Simulation summary

Calculations on the (001) surface plane of Ta6WMo5 (space group Immm, No. 71) (6.8 Å thin film) with DFT (PBEsol) yield a WF of 4.73 eV.
With WC, we obtain for the (110) surface plane of TiMnRuAl (space group F-43m, No. 216) (8.4 Å thin film) a WF of 4.39 eV.
Calculations on the (100) surface plane of Zr2PtGa2 (space group P4/mbm, No. 127) (6.5 Å thin film) with DFT (r2SCAN) yield a WF of 3.65 eV.
With hybrid DFT (HSE06), we obtain for the (100) surface plane of CrB-type YGe (space group Cmcm, No. 63) (8.5 Å thin film) a WF of 3.87 eV.
Calculations on the (100) surface plane of orthorhombic gersdorffite (NiAsS) (11.2 Å thin film) with r2SCAN+SOC yield a WF of 5.11 eV.
With HSEsol, we obtain for the (010) surface plane of Sc6Zn5Sn (space group Cmmm, No. 65) (14.2 Å thin film) a WF of 3.86 eV.
With hybrid DFT (HSE06), we obtain for the (101) surface of W2Mo5 (space group I4/mmm) (9.3 Å film) a WF of 3.75 eV.
Calculations on the (010) surface plane of Sn5BiSe6 (space group C2/m, No. 12) (18.6 Å thin film) with HSE12 yield a WF of 3.71 eV.
With BEEF-vdW, we obtain for a (10-10) slab of Ti2Rh3Cu (~7 Å thick ({211} of the parent cubic lattice), outermost Cu replaced by Ag) a WF of 4.25 eV.
Calculations on the (11-20) surface plane of AlBiS2 (space group R-3m, No. 166) (5.2 Å thin film) with DFT (PBEsol) yield a WF of 4.82 eV.
Calculations on the (11-20) surface of ZrTiNi2Ge2 (space group R3m) (6.0 Å film) with N12 yield a WF of 3.66 eV.
Calculations on the point defect Bi_Te (next to 3 Hf) in a sheet of ordered Hf0.75Ti0.25Te2 (site fraction 1/24) with GAM yield a WF of 4.68 eV.
With DFT (LDA), we obtain for a sheet of OsO2Cl2 (space group I4/mmm) (2 layers) (remark: doubtful) a WF of 7.15 eV.
Calculations on the (110) surface plane of B2 PtAl (6.5 Å thin film) with vdW-DF-cx yield a WF of 4.91 eV.
Calculations on the (010) surface plane of ZnSn4 (space group Ccce, No. 68) (11.8 Å thin film) with DFT (r2SCAN) yield a WF of 3.90 eV.
Calculations on the (10-10) surface of BaPdAg2Ga4 (space group R-3m) (5.1 Å film) with r2SCAN+D3(BJ)-ATM yield a WF of 3.65 eV.